Calculated properties

Ba2PbBiO6 (space group C2/m, monoclinic), start: PBEsol by G₀W₀@PBEsol => quasiparticle residue Z_F at the Fermi surface in G₀W₀ starting from PBEsol 0.655, Fermi-level band narrowing in one-shot GW starting from PBEsol -19 %, G0W0 occupied bandwidth (PBEsol starting point) 9.01 eV
In3AlP4 (space group I-42m, tetragonal) by HSEsol => E_f -0.41 eV atom⁻¹
SrCuV2O7 (space group Pnma, orthorhombic) by r²SCAN+U => computed direct band gap 2.54 eV, computed fundamental gap including spin–orbit effects 2.18 eV
PrCoGe (space group P4/nmm, tetragonal) by r²SCAN => shear modulus G 42 GPa, tensile modulus 106 GPa
La4Sn3 (space group I-43d) by HSE06 => volume 34.0 Å³/atom
CuCdGaS3 (space group C2221, orthorhombic), (201) face by r²SCAN+rVV10 => surface energy γ 0.71 J/m^2
Cd8Te7S (space group F-43m) by HSE06 => computed energy gap 1.26 eV
Y2CS (space group R-3m, rhombohedral) by r²SCAN => volume 19.1 Å³/atom
Cd2Sn2AsP3 (space group C2, monoclinic) by strained cells' stresses (r²SCAN) => longitudinal elastic constant supplied to AMSET 102 GPa
ZrTa2C (space group P4/nmm, tetragonal) by r²SCAN => E_f -0.49 eV atom⁻¹
YPt2Sn (space group P63/mmc, hexagonal) by GGA-PBEsol => E_f -1.02 eV atom⁻¹
CuSnIrS4 (space group Imma) by r²SCAN+rVV10 => bulk modulus K 101 GPa
Ba2Ga (space group I4/mmm, tetragonal) by vdW-DF3-opt2 => magnetization M 0.00 Bohr magnetons per atom
TlGaSe3 (space group P21/c, monoclinic) by strained cells' stresses (r²SCAN+rVV10) => longitudinal elastic constant supplied to AMSET 26 GPa
Zr3AsTe3 (space group R3m, rhombohedral) by r²SCAN+rVV10 => magnetization M 0.06 Bohr magnetons per atom
Ta6Zn7 (space group R-3m, rhombohedral), (0001) face by r²SCAN => surface energy γ 2.25 J/m^2
BaCd (space group Pm-3m, cubic), (221) face by r²SCAN+rVV10 => surface energy γ 0.63 J/m^2
ScTi2N3 (space group Immm, orthorhombic), spin-orbit: if heavy by r²SCAN => phonon-limited resistivity at room temperature along the most conductive direction (r2SCAN, with any spin-orbit correction) 17.10 μΩ cm, ρ_max/ρ_min over directions (r2SCAN, SOC-corrected where applicable) 1.30, electron-phonon resistivity at 77 K in the Ziman approximation 1.28 μΩ cm, relative increase in electron-phonon resistivity with temperature at room temperature in r²SCAN (spin-orbit correction included, if any) 0.454 % per K, Drude momentum relaxation time of electrons at room temperature in r2SCAN, with any spin-orbit coupling correction included 6.9 fs, plasma frequency (r2SCAN, with any SOC correction) 6.08 eV
2H-LiNbSe2 by r²SCAN+rVV10 => bulk modulus K 75 GPa
Zn4O3Te (space group I-42m, tetragonal) by r²SCAN => E_f -1.15 eV atom⁻¹
AlCr4Se8 (space group F-43m) by r²SCAN => inverse absorption coefficient α⁻¹ at 30.4 nm from time-dependent density functional theory 155.9 nm, inverse absorption coefficient α⁻¹ at 58.4 nm from time-dependent density functional theory 18.4 nm, TDDFT reflectance at 30.4 nm 0.13 %, TDDFT reflectance at 58.4 nm 9.2 %, 1/e absorption depth at 30.4 nm normalised to that at 58.4 nm 8.5
Be2Si2Sb3P (space group C2, monoclinic) by an optimally tuned hybrid (PBE-based, with a spin-orbit correction) => computed band gap indirectness (E_dir − E_g) from the optimally tuned hybrid 0.23 eV
Nb2V2C3 (space group C2/m), (001) surface by r²SCAN => electron work function 3.77 eV
brownmillerite Sr2In2O5 (space group Ima2, orthorhombic) by PBEsol, for one domain at 0 K => magnitude of d_33 along [001] 9.6 pC/N
Pr4Ni3C5 (space group C2/m) by r²SCAN => density 6.76 g/cc, energy relative to the most stable decomposition products -2 meV per atom, D(E_F) 0.45 per eV per atom
ThNiSn (space group F-43m, cubic) by AMSET without the carriers' screening of phonons (r²SCAN's bands fitted to HSE06's, with spin-orbit coupling) => fraction of hole scattering due to polar phonons in the pure crystal at 600 K 90 %, AMSET peak σS² along the most favorable axis divided by σS² along the least favorable axis at equal p-type doping and 600 K 1.0, (S²σ)_max for hole doping along the highest-PF axis (AMSET, T = 600 K) 95.2 μW/(cm K²), hole conductivity σ_p from AMSET (10¹⁹ holes/cm³, 600 K) 853 S/cm, μ_h (p = 10¹⁹ cm⁻³, 600 K, AMSET) 312 cm²/Vs
V4Si2C (space group Pbam, orthorhombic), (101) face by r²SCAN => surface energy γ 2.77 J/m^2
SmCuSb2 (space group P4/nmm, tetragonal) by Meep, on r²SCAN => wire-grid polarizer extinction ratio at 365 nm 33.5 dB, WGP transmission T (λ = 365 nm) 66 %
Cu3Ti4O12 (space group Immm, orthorhombic) by r²SCAN+U => density 4.84 g/cc, energy relative to the most stable decomposition products 78 meV per atom
Y3Pd2 (space group R-3, rhombohedral) by r²SCAN => E_f -0.73 eV atom⁻¹
V3AlC2 (space group P63/mmc) by phonons alone in r²SCAN, at 300 K => electron MFP at room temperature (r²SCAN, incl. SOC correction if any) 6.9 nm, resistivity due to phonon scattering at room temperature, calculated with the r2SCAN functional and any correction for spin-orbit interaction 23.46 μΩ cm
cubic perovskite barium bismuthate, start: r²SCAN by G₀W₀@r²SCAN => Z(E_F) from r2SCAN-based G0W0 0.67, G0W0 band narrowing at the Fermi level (r2SCAN starting point) -7 %, G0W0 occupied bandwidth (r2SCAN starting point) 14.38 eV